Calculated properties

According to r2SCAN+rVV10, a free-standing (001) film of 2 cation layers cut from polar orthorhombic (Pca21) HfO2 (polar axis c, with 2 × (O replaced by 2 F) on each face per 26 Å² cell, faces named by its polarization as cut) (remark: not checked against measurements; the film left that phase as it relaxed, and what it became depends on the search) has a layer-averaged bond length for cation layer 1 (layer 1 at the positive polar face) of 2.080 angstrom and a layer-averaged bond length for cation layer 2 (layer 1 at the positive polar face) of 2.080 angstrom.
At the r2SCAN+rVV10 level, an isolated slab with 6 metal-atom layers built from bulk antipolar Pbca ZrO2 in the (100) orientation (hkl in the 10.1 × 5.3 × 5.1 Å cell setting, NH-for-O substitution at 1 per 27 Å² on each face) (remark: not checked against measurements) shows a mean bond length in cation plane 1 from each surface, averaged over both sides of 2.110 angstrom, a mean bond length in cation plane 2 from each surface, averaged over both sides of 2.124 angstrom and a mean bond length in cation plane 3 from each surface, averaged over both sides of 2.149 angstrom.
According to r2SCAN+rVV10, a free-standing (11-20) film of 6 cation layers cut from α (corundum, R-3c) Al2O3 (indexed on a 4.8 × 4.8 × 13.0 Å cell, with 2 NH3 taken up on each face per 36 Å² cell) (remark: not checked against measurements) has a mean bond length in cation plane 1 from each surface, averaged over both sides of 1.892 angstrom, a mean bond length in cation plane 2 from each surface, averaged over both sides of 1.899 angstrom and a mean bond length in cation plane 3 from each surface, averaged over both sides of 1.898 angstrom.
At the r2SCAN+rVV10 level, a free-standing (-111) film of 2 cation layers cut from monoclinic (P21/c) Hf0.5Zr0.5O2 (Hf and Zr in alternate planes, bare) (remark: not checked against measurements) shows a ⟨d_bond⟩ in cation layer 1 from the higher-E_vac face of 2.114 angstrom and a ⟨d_bond⟩ in cation layer 2 from the higher-E_vac face of 2.115 angstrom.
According to r2SCAN+rVV10, an unsupported (100) thin film of brookite-phase TiO2 with 6 cation layers (atomic oxygen chemisorbed as peroxide, 1 per side in each 28 Å² surface cell, axes of the 9.2 × 5.4 × 5.1 Å cell) (remark: not checked against measurements) has a mean bond length in cation plane 1 from each surface, averaged over both sides of 1.907 angstrom, a mean bond length in cation plane 2 from each surface, averaged over both sides of 1.942 angstrom and a mean bond length in cation plane 3 from each surface, averaged over both sides of 1.943 angstrom.
At the r2SCAN+rVV10 level, a free-standing β-Ga2O3 (100) slab (C2/m phase) with 6 cation layers (2×1 slab supercell, top and bottom each binding 2 HCl per 35 Å² cell, (hkl) in the 12.2 × 3.0 × 5.8 Å setting) (remark: not checked against measurements) shows a mean bond length in cation plane 1 from each surface, averaged over both sides of 1.955 angstrom, a mean bond length in cation plane 2 from each surface, averaged over both sides of 1.931 angstrom and a mean bond length in cation plane 3 from each surface, averaged over both sides of 1.929 angstrom.